Simulation summary

Formula, Space group, Method, ΔHf [eV per atom]
K2HgSnCl6, P4/mmm, MACE-MPA-0 (machine-learned potential), -1.35